First-principles data

## amorphous HfO2 surface with an OH density of 6.7 nm⁻², reaction O-[C3H9Si]* + Y(MeCp)3 → O-Y(MeCp)2* + [C3H9Si]MeCp (Y(MeCp)3 = tris(methylcyclopentadienyl)yttrium) at a full inhibitor layer of (dimethylamino)trimethylsilane (bound by SiMe3(NMe2) + H* → SiC3H9* + C2H7N; 2.5 per nm²), 1.19 nm² cell, gas at 10 Pa
transition-state theory on ωB97M-V//r2SCAN+rVV10 results
remark: not checked against measurements; from a constrained structure, not a true saddle; one patch of a glass that a learned potential made; with estimated vibrations
log10 of the rate constant of the reaction from the adsorbed state in s⁻¹ (250 °C): -25.2